Simulation summary

The (010) surface of Ga2AlAs3 [Imm2] (12.1 Å film) was studied in LDA, where its ionization energy equals 5.29 eV.
A 2D sheet of BiSbTe₃ [R3m] (number of layers: 2) was studied in r²SCAN+rVV10 (remark: doubtful), where its ionization energy equals 4.86 eV.
The (11-20) surface of Rb2PdC2 [P-3m1] (5.3 Å film) was studied in PBEsol, where its ionization energy equals 1.61 eV.
Within PBEsol, the (100) facet of In₃NAs₂ [Imm2] (8.1 Å thin film) is found to have an ionization energy of 5.09 eV.
Within PBEsol, the (100) facet of AuAgS [Cmcm] (6.7 Å thin film) is found to have an ionization energy of 5.23 eV.
The (112̄0) facet of AlGaNAs [P3m1] (5.4 Å thin film) was studied in PBE, where its ionization energy equals 5.11 eV.
Within LDA, a 2D sheet of Pt₂ZrSe₃Te₃ [Cm] (number of layers: 2) (remark: doubtful) is found to have an ionization energy of 4.70 eV.
The (100) facet of Ga₂BAs₃ [Imm2] (5.7 Å thin film) was studied in revPBE+D3(BJ), where its ionization energy equals 4.90 eV.
The (11-20) surface of Ge2SiC [P3m1] (3.6 Å film) was studied in RPBE, where its ionization energy equals 4.33 eV.
A 2D sheet of AgNO₂ (silver nitrite) [Imm2] (number of layers: 3) was studied in LAK, where its ionization energy equals 6.70 eV.
Within r²SCAN+rVV10, the (0001) surface of geikielite (MgTiO3) [R-3] (9.2 Å film) is found to have an ionization energy of 6.04 eV.
Within PBE+D3, the (0001) facet of K₃P (potassium phosphide) [P6₃/mmc] (5.1 Å thin film) is found to have an ionization energy of 2.08 eV.
The (001) facet of stishovite (silica) (4.0 Å thin film) was studied in r2SCAN, where its ionization energy equals 7.26 eV. As measured, SiO2 (amorphous) has an ionisation energy of 9.4 eV.
Within BLYP, the (112̄0) facet of AlGaAs₂ [R3m] (8.0 Å thin film) is found to have an ionization energy of 4.86 eV.
Within PBE+D3(BJ), the (010) surface of Ga6PAs5 [Cm] (18.2 Å film) is found to have an ionization energy of 4.94 eV.
The (101̄0) facet of wurtzite mercury telluride (12.0 Å thin film) was studied in HSE03, where its ionization energy equals 5.15 eV. Experimentally, HgTe (F-43m) has an ionisation energy of 5.5 eV (photoelectric threshold).